Crystal; Case; Theory; Remark; Standard reduction potential vs SHE [V]
aqueous half-reaction [SnF(H2O)5]³⁺ + 2 e⁻ ⇌ [SnF(H2O)3]⁺ + 2 H2O; -; DLPNO-CCSD(T)/CBS//B3LYP-D4 plus ωB97M-V/SMD solvation with no outer waters and a literature proton hydration energy; "the same calculation in ωB97M-V/SMD missed its lab check; the method's mean absolute error on like measurements is 0.29 V"; 1.06
the aqueous half-reaction [Cu(CO3)(H2O)4] + e⁻ ⇌ [Cu(CO3)(H2O)]⁻ + 3 H2O; ligand, in any protonation state: carbonate; ωB97M-V/SMD//B3LYP-D4 with 12 explicit outer waters; the method's mean absolute error on like measurements is 0.19 V; -0.11
aqueous half-reaction [SnF3(OH)(H2O)2] + 2 e⁻ ⇌ [SnF3(OH)]²⁻ + 2 H2O; -; PBE0-D3(BJ)/SMD//B3LYP-D4 with 12 explicit outer waters; the method's mean absolute error on like measurements is 0.19 V; -0.13
aqueous half-reaction [Cu(C2H3N3)(H2O)5]²⁺ + e⁻ ⇌ [Cu(C2H3N3)(H2O)2]⁺ + 3 H2O; ligand, in any protonation state: 1,2,4-triazole; ωB97M-V/C-PCM//B3LYP-D4 with no outer waters and a literature proton hydration energy; the same calculation in ωB97M-V/SMD missed its lab check; 0.88
the aqueous half-reaction [VOF2(OH)(H2O)2] + H⁺ + e⁻ ⇌ [VOF2(H2O)3]; -; ωB97M-V/SMD//B3LYP-D4 with 12 explicit outer waters; "the method's mean absolute error on like measurements is 0.19 V; a species may have a lower form"; 1.40
the aqueous half-reaction [MoOCl2(OH)2(H2O)]⁻ + H⁺ + e⁻ ⇌ [MoCl2(OH)3(H2O)]⁻; -; PBE0-D3(BJ)/SMD//B3LYP-D4 with no outer waters; "the same calculation in ωB97M-V/SMD missed its lab check; the method's mean absolute error on like measurements is 0.38 V"; -0.14
the aqueous half-reaction [VO(OH)(H2O)4]²⁺ + H⁺ + e⁻ ⇌ [VO(H2O)5]²⁺; -; r2SCAN-D4/SMD//B3LYP-D4 with 12 explicit outer waters; "the method's mean absolute error on like measurements is 0.30 V; a structure keeps a stray imaginary mode"; 0.69
reduction half-reaction [MoO(OH)₂(H₂O)₃]⁺ + H⁺ + e⁻ ⇌ [Mo(OH)₃(H₂O)₃]⁺ in aqueous solution; -; ωB97M-V/SMD//B3LYP-D4 with 12 explicit outer waters; the method's mean absolute error on like measurements is 0.19 V; 0.00
aqueous half-reaction [Cu(C2H8N2)2(H2O)2]²⁺ + e⁻ ⇌ [Cu(C2H8N2)2]⁺ + 2 H2O; ligand, in any protonation state: ethylenediamine; LC-ωPBE-D3(BJ)/SMD//B3LYP-D4 with no outer waters and a literature proton hydration energy; "the same calculation in ωB97M-V/SMD missed its lab check; the method's mean absolute error on like measurements is 0.44 V"; -0.16
aqueous half-reaction [MoOF2(OH)3]²⁻ + H⁺ + e⁻ ⇌ [MoF2(OH)4]²⁻; -; ωB97M-V/C-PCM//B3LYP-D4 with no outer waters; the same calculation in ωB97M-V/SMD missed its lab check; -0.31
aqueous half-reaction [RuF(OH)(H2O)4]²⁺ + H⁺ + e⁻ ⇌ [RuF(H2O)5]²⁺; -; r2SCAN-D4/SMD//B3LYP-D4 with no outer waters; "the same calculation in ωB97M-V/SMD missed its lab check; the method's mean absolute error on like measurements is 0.26 V"; 0.80
the aqueous half-reaction [VOF3(H2O)2] + H⁺ + e⁻ ⇌ [VF3(OH)(H2O)2]; -; PBE0-D3(BJ)/SMD//B3LYP-D4 with no outer waters; "the same calculation in ωB97M-V/SMD missed its lab check; the method's mean absolute error on like measurements is 0.38 V"; 0.84